Task: estimate the r2SCAN+rVV10 result for La8As3PSe4 [R-3m] (remark: metallic, and in good metals electrons carry most of the heat).
Answer: bulk/shear modulus ratio 1.76, speed of sound (longitudinal) 4.62 km s⁻¹, shear sound velocity 2.62 km s⁻¹, average elastic wave velocity v_m 2.92 km s⁻¹, Debye temperature 284 K and lower limit of lattice thermal conductivity 0.59 W/m·K

Task: estimate the r2SCAN result for dipotassium magnesium dicarbonate [R-3m].
Answer: bulk/shear modulus ratio 2.32, speed of sound (longitudinal) 6.00 km s⁻¹, shear sound velocity 3.14 km s⁻¹, average elastic wave velocity v_m 3.52 km s⁻¹, Debye temperature 457 K and lower limit of lattice thermal conductivity 1.3 W/m·K